First-principles data

According to HSE, CuKPdS₅ (space group P2₁/m, no. 11) has a theoretical band gap of 1.94 eV. At the r²SCAN level, LiS₂Tb (space group R3̄m, no. 166) shows a bulk modulus of 51 GPa. At the RPA, on RPBE's structures level, the (010) face of Al₂CaNi₃ (space group Cmmm, no. 65) (sites: 2) shows an adsorption energy of CO in the RPA of -1.56 eV. At the HSE06 with independent particles, at 589 nm level, Ga₂GeMgN₄ (space group Pmn2₁, no. 31) (wavelength: 589) shows a refractive index at 589 nm, if that lies below the direct gap, on HSE06's bands of 2.17 and a birefringence at 589 nm, if that lies below the direct gap, on HSE06's bands of 0.021.